1. MnCoSi4 (space group I41/acd): DFT (r2SCAN) ΔEf -0.30 eV per atom
2. B6P (space group R-3m), temperature: 300, grain: 20, mass of: P, mass: 10.8: Boltzmann equation in the hybrid HSE06, with P's mass set to 10.8 relative coherence contribution to the lattice thermal conductivity at room temperature (BTE, HSE06, mass of one element modified) 0.16 %, HSE06-BTE ratio of four-phonon to total scattering for heat-conducting modes at room temperature, with the mass of one atomic species altered 0.70 %, phonon mean free path at 50% cumulative lattice thermal conductivity at room temperature (BTE, HSE06, one element's mass changed) 652.5 nm, κL along a at room temperature (HSE06 BTE, one element's mass changed) 222.72 W/mK, HSE06 phonon thermal conductivity in the b direction at room temperature from Boltzmann transport theory with one element's mass artificially altered 222.72 W/mK, κ_lat,c (300 K, BTE, HSE06, mass substitution on one element) 219.56 W/mK
3. ordered Ge₀.₁₂₅Si₀.₈₇₅C (space group P4̄m2, no. 115), carriers: electrons: PBEsol, with HSE06's band energies acoustic-phonon resistivity share ρac/ρ for electrons (nearest 5%) 30 %, DOS effective mass m*d of electrons with HSE06 band energies 0.48 m₀
4. RuTiYO₆ (space group P1, no. 1): r²SCAN, with HSE06's ε∞ highest zone-centre vibrational frequency including the LO shift 841 cm^-1, birefringence in the static limit 1.34
5. Ac2O3 (space group C2/m), temperature: 300: Boltzmann equation in r²SCAN average lattice thermal conductivity at room temperature from the Boltzmann transport equation with r2SCAN 1.70 W/mK, lattice contribution to the thermal conductivity along the least conducting axis at room temperature, calculated by solving the BTE with the r²SCAN functional 1.27 W/mK, ratio of κL in the most conductive direction to that in the least conductive at room temperature (Boltzmann transport, r²SCAN) 1.82, average phonon broadening relative to mode frequency at room temperature from the BTE with the r2SCAN functional 4.74 %, relative coherence contribution to the lattice thermal conductivity at room temperature (BTE, r2SCAN) 22.12 %
6. InHgAgS₃ (space group C222₁, no. 20): r²SCAN+rVV10 mass per unit volume 5.85 g/cm³, energy relative to competing phases 16 meV/atom, E_coh per atom 3.07 eV per atom
7. PtB (space group P6₃/mmc, no. 194): DFT (r2SCAN) mass per unit volume 15.54 g/cm³, energy relative to competing phases 280 meV/atom, E_coh per atom 5.87 eV per atom, DOS at EF 0.43 per eV per atom; vs measured: density 17.253 g/cm³ (X-ray)
8. OsNiTa (space group Pnma, no. 62), (012) surface plane, spin-unpolarized: DFT (r2SCAN) surface energy γ 2.92 J m-2